DFT results

Crystal & Space group & System & Functional & Remark & Result \\
\hline
Ag$_{4}$Pt$_{7}$IrZr$_{4}$ & C2 & dopants far apart & MS-B86bl & doubtful: it includes the strain energy of another functional's geometry & pair interaction energy (negative = attractive) 0.052 eV \\
Ga$_{2}$ScYN$_{4}$ & P2/m & neutral Sc-site vacancy (V$_{\mathrm{Sc}}$), 32-atom supercell, elemental reference states & MS-B86bl & doubtful: it includes the strain energy of another functional's geometry & formation enthalpy 8.35 eV \\
Pt$_{4}$Zr$_{3}$Si$_{4}$ & C2/m & Ga substitutional on Si (Ga$_{\mathrm{Si}}$) (next to 6 Pt and 3 Zr), 1 in every 12 substituted & DFT-PBEsol & doubtful: it relaxed to a cell whose proportions differ from the given one's by over 8% & DOS within ~0.4 eV of E$_{F}$ 0.352 states/eV per atom \\
Ir$_{2}$TaTi$_{5}$ & P$\bar{4}$m2 & neutral Ti-site vacancy (V$_{\mathrm{Ti}}$) (site 1 of 2), 32 atoms per supercell & vdW-DF-cx & - & DOS within ~0.4 eV of E$_{F}$ 1.183 states/eV per atom \\